First-principles data

Calculations on rutile SnO2 (Pnnm before geometry optimization) with WC yield an energy relative to the rutile phase of 0.000 meV per atom.
With PW91, we obtain for quartz (SiO2) (P3121, trigonal) (remark: doubtful: it includes the strain energy of another functional's geometry) an energy relative to the rutile phase of -186.2 meV per atom.